r2SCAN meta-GGA run on PdRh₂Sn₃Y₃ (No. 189) finished: electron phonon coupling lambda = 0.31, three lowest branches share of lambda = 32 %, superconducting temperature = 0.00 K, superconducting temperature anisotropic = 0.16 K, Sommerfeld coefficient with phonon enhancement = 11 mJ/(K² mol of formula units), states of both spins at Fermi level = 0.39 per eV per atom